Calculated properties

Compound, Symmetry, Method, Remark, Result
ZrGe2C3, Imm2, LDA, doubtful: it includes the strain energy of another functional's geometry, formation energy 0.38 eV/atom
ordered Si0.25Ge0.75, No. 122, PBEsol, -, highest zone-centre vibration of the computed cell 391.8 cm⁻¹
MoP3V2, No. 155, RPA@r2SCAN, -, formation energy -0.78 eV/atom
In3GaSeS3, Pm, r2SCAN, -, lowest optical phonon at the zone centre (negative if imaginary) 44.22 cm⁻¹